HSE06 on r2SCAN geometries run on Ga2O3 (C2/m), β-Ga₂O₃ prototype, setting b < c < a, β = 104°, shear in the (100)[010] slip system, other σij = 0 (remark: the same calculation in r2SCAN missed its lab check; the functionals may not fail in the same way; in r2SCAN an instability sets in before the peak) finished: theoretical strength in shear τth (estimated at the strain of the r²SCAN stress peak) = 14.0 GPa
ωB97M-V/C-PCM//B3LYP-D4 run on Si–O scission in SiO2 by F⁻(aq) with NH4⁺(aq) (cluster model: Si(OSiH3)2(OH)-OSiH3), associative reaction path, 1 M etchant as a preformed complex, 3 added explicit waters (remark: this method missed its lab check) finished: G_rel of the reactant complex (RC) at 25 °C, with the infinitely separated reactants set to zero = 16.8 kJ/mol, first transition-state free energy referenced to the reactants at infinite separation (silicon–fluorine bond formation, 25 °C) = 42.1 kJ/mol, ΔG(INT) vs. separated reactants (adduct, 25 °C) = 25.6 kJ/mol, Gibbs energy at 25 °C of the second transition state, where the silicon–oxygen bond breaks, referenced to infinitely separated reactants = 69.4 kJ/mol, G(product complex) − G(separated reactants) at 25 °C = 25.9 kJ/mol
r2SCAN run on alpha-quartz SiO2, C_{Si}-K_{i} associate, charge +1, C1 symmetry, local vibrational mode: the 4th highest of 4, in a phonon gap (remark: may depend on the cell's size and k-points) finished: proportion of the vibrational mode's kinetic energy carried by an O neighbour 1.36 Å away from the C of the defect (lesser share of 2 such neighbours) = 0.03
PBEsol on HSE06 geometries run on beta-Si3N4 (P63/m), As on Si's site, charge 0, spin 1/2, about Cs symmetry, nucleus: Si with 4 N at 1.73 Å, 3.13 Å from the atom with the most spin (remark: this charge is never the stable one; the isotropic part lacks core polarization) finished: isotropic HFCC of ²⁹Si = -18.1 MHz, A_dip(²⁹Si) (A∥ = A_iso + 2A_dip) = -1.38 MHz
RPBE//rev-vdW-DF2 run on the reaction H2* + Br* → HBr* + H* on Si-terminated TaSi2(10-12) (remark: a lower path, on which other bonds change too, may exist) finished: activation energy relative to the separately adsorbed reactants = 1.38 eV
TASK run on rock-salt TaC (Fm-3m) (remark: not checked against measurements) finished: ballistic conductance per unit area across the (001) plane = 0.943 ×10¹⁵ S/m², ballistic conductance per unit area across the (110) plane = 1.08 ×10¹⁵ S/m², ballistic conductance per unit area across the (111) plane = 1.14 ×10¹⁵ S/m², orientation-averaged ballistic conductance per unit area = 1.07 ×10¹⁵ S/m²
optB88-vdW//rev-vdW-DF2 run on an adlayer of CO on Mo(321), 1.11 nm² cell (remark: the surface itself rearranges; at best metastable in rev-vdW-DF2) finished: average chemisorption or physisorption energy per adsorbate at 17.1 per nm², negative if bound = -1.41 eV
r2SCAN+rVV10//rev-vdW-DF2 run on the reaction SiH2I* → SiHI* + H* on Ni-terminated δ-Ni2Si(100) (axes b < a < c) (remark: the same calculation in rev-vdW-DF2 missed its lab check; a pose with a barely broken bond is lower) finished: intrinsic activation energy of the surface step, from the adsorbed reactant = 0.59 eV
r2SCAN with semicore states run on InGaZnO4 quenched into the amorphous state at 270 K ps⁻¹, Zn atom (bonded to 4 O at 2.00 to 2.10 Å), melt-quench model no. 5, without defects (remark: such values missed their lab check; a learned potential made the glass) finished: ⁶⁷Zn NMR quadrupolar coupling parameter C_Q = 15.6 MHz
ωB97M-V//ωB97X-D3(BJ) run on gas-phase dissociation HCOOMe⁺ → OCH3⁺ (rearranged) + HCO, parent molecule: methyl formate (remark: not checked against measurements) finished: dissociation energy at 0 K = 0.73 eV
HSE06-D3(BJ)//r2SCAN+rVV10 run on bare alpha-Al2O3(0001), etch step *OH + *OH → *O + H2O(g) (H2O forming from OH and a neighbouring OH; once the site has reacted with 2 HCl), 1.37 nm² surface cell (remark: not checked against measurements; other bonds change too; the initial surface may have a lower form) finished: ΔE to separated products, best site found = 2.74 eV
r2SCAN run on a Ga dangling bond (backed by three N) near the interface of Al2SiO5 on GaN(0001), 0.9 Å into the GaN from interface 1, the Ga face, (0001), of GaN against Al2SiO5, total charge 0, reaction: Ga• + HF → Ga-F + H (remark: one path at one site in one model; the start is hardly a minimum; not checked against measurements) finished: formation energy of the initial state from the neutral dangling bond and gas-phase HF = 1.14 eV
r2SCAN-D4//ωB97X-D3(BJ) run on gaseous GaMe(OAc), name: (acetato)(methyl)gallium (remark: not checked against measurements) finished: vertical ionization potential = 7.65 eV, first adiabatic ionization energy = 6.44 eV, vertical EA = 0.80 eV, adiabatic electron affinity = 1.37 eV, vertical detachment energy of the anion = 1.98 eV
HISS run on Hf_i near the m-HfO2(001)/a-SiO2 interface, 1.1 Å inside a-SiO2 from interface 2, O coordination number 5 (q = +4) and 6 (q = -2) (remark: one site in one model; includes a wider rearrangement of the stack; the defect moves or rebonds away from this site; the same calculation in HSE06 missed its lab check) finished: Fermi level above the monoclinic HfO2 VBM at which charge states +2 and 0 have equal formation energy = 4.83 eV, Fermi level above the monoclinic HfO2 VBM at which charge states 0 and -2 have equal formation energy = 6.38 eV
ωB97M-V//ωB97X-D3(BJ) run on gas-phase dissociative electron attachment e⁻ + RhCp(CO)(CNMe) → RhCp(CO)⁻ + CNMe, CNMe: methyl isocyanide (remark: not checked against measurements) finished: thermochemical onset at 0 K = 0.75 eV
PBEsol + Boltzmann transport with a constant mean free path run on Ba5Al5Pb (P-6m2), r2SCAN-optimized geometry (remark: not checked against measurements) finished: transverse orbital magnetoresistance Δρ/ρ at Bλ = 100 T nm (averaged over three axes) = 1.8 %, transverse orbital magnetoresistance Δρ/ρ at Bλ = 1000 T nm (averaged over three axes) = 38 %, orbital Δρ/ρ (B ∥ I, three-axis average, Bℓ = 100 T nm) = 0.61 %, orbital Δρ/ρ (B ∥ I, three-axis average, Bℓ = 1000 T nm) = 10 %
r2SCAN+rVV10 run on bare C54 TiSi2(001) surface, reaction Ru(dmbd)(CO)3 → C9H9O3Ru* + H* (by C-H scission; Ru(dmbd)(CO)3 = tricarbonyl(2,3-dimethylbutadiene)ruthenium), 1.57 nm² supercell (remark: other bonds change too; the slab has a lower form) finished: dTS(C–H) of the bond cleaved in the reaction = 1.59 Å, lower limit of the transition-state imaginary frequency = 1052 1/cm, ZPE contribution to the energy of the transition state measured from the separated reactants = -0.16 eV
r2SCAN on HSE06 geometries run on o-HfO2 (Pca2_1), O_{i} defect, charge -1, spin 1/2, about C1 symmetry, nucleus: O with 1 O at 2.00 Å and 3 Hf at 2.06 to 2.32 Å, part of the defect, 2.0 Å from the atom with the most spin (remark: this charge is never the stable one; the electron may be partly the host's own; in a test radical the isotropic part was over 25% off the all-electron value) finished: isotropic ¹⁷O hyperfine constant A_iso = -99.6 MHz, electron–nuclear dipolar coupling constant T for ¹⁷O (A∥ = A_iso + 2T) = -60.4 MHz
PBEsol (partly with r2SCAN force constants) + T-matrix and Boltzmann transport run on 4H-SiC (P6_3mc), Pd_{Si} defect, polytype 4H, Si h-site, defect charge -1, spin 2S = 3, no carrier-phonon scattering, N_def = 1×10²⁰ cm⁻³, orientational average (remark: the same calculation in r2SCAN missed its lab check on dopants that give free carriers; the defect's scattering is probably a little low; leaves out scattering by the defect's spin or reorientation; from a small supercell, whose images affect the defect strongly) finished: reduction in lattice thermal conductivity at 300 K = 64 %, extra thermal resistivity at T = 300 K = 4.2 m K/kW
r2SCAN run on amorphous oxide with a metal composition of In:Ga:Zn = 2:1:2, Ga atom (bonded to 4 O; 3.56 Å from the defect) (the higher in shift of 2 such) at an O vacancy holding one H (charge +1; as H on metal; the missing O was bonded to 1 In and 2 Ga; nearest metals Ga at 2.1 Å, Ga at 2.4 Å, In at 2.7 Å, Zn at 3.2 Å and Zn at 3.2 Å) (remark: not checked against measurements; a learned potential made the glass; without the cell's charged background, about 0.2 eV higher per unit of positive charge; with the core hole its sign may differ) finished: initial-state Ga 1s core-level binding energy shift relative to the Ga average in the defect-free film = 0.43 eV, Ga 1s binding energy shift in the initial-state approximation, relative to the same atom without the defect = 0.37 eV
r2SCAN-D4/SMD//B3LYP-D4 run on aqueous cleavage of the Si-C bond of Si(OH)3-C≡CH (a cluster model of a low-k film, as made or after a plasma) by acid hydrolysis with H3O⁺, 1 M etchant, 3 more waters treated explicitly, associative channel (remark: this method missed its lab check; probably too high, as the hydronium must stay beside the bond) finished: G_rel of the reactant complex (RC) at 25 °C, with the infinitely separated reactants set to zero = 25.4 kJ/mol, first transition-state free energy referenced to the reactants at infinite separation (silicon–oxygen bond formation, 25 °C) = 78.9 kJ/mol, ΔG(INT) vs. separated reactants (adduct, 25 °C) = 72.7 kJ/mol, ΔG‡ of TS2 for Si–C cleavage with 3 H transfers at 25 °C, measured from the separated reactants = 127.8 kJ/mol, G(product complex) − G(separated reactants) at 25 °C = -27.2 kJ/mol
a collision-limit estimate on r2SCAN-D4//PBE0-D3(BJ) run on gas-phase reaction ZnMePh → ZnMe + Ph (remark: not checked against measurements) finished: log10 of an upper bound on the high-pressure rate constant in s⁻¹ at 200 °C = -16.7, log10 of an upper bound on the high-pressure rate constant in s⁻¹ at 300 °C = -10.5, log10 of an upper bound on the high-pressure rate constant in s⁻¹ at 400 °C = -6.1
HSE06 on r2SCAN geometries run on amorphous oxide with a metal composition of In:Ga:Zn = 4:2:3, H atom (of a hydroxyl; nearest O at 1.010 and 1.50 Å; its O has In at 2.08 Å (which has 6 O), In at 2.18 Å (5 O), Zn at 2.27 Å (5 O)) at interstitial H (charge +1; as a hydroxyl; nearest metals Zn at 2.5 Å, Zn at 2.5 Å, In at 2.5 Å, Ga at 2.8 Å and Ga at 2.8 Å) (remark: such values missed their lab check, which had only other elements; a learned potential made the glass) finished: C_Q (e²qQ/h) of ²H = 0.172 MHz, EFG asymmetry parameter η = 0.12
CCSD(T)//ωB97X-D3(BJ) run on dissociative electron attachment to gas-phase AlF2 yielding F⁻ and AlF (remark: not checked against measurements) finished: thermochemical onset at 0 K = 1.19 eV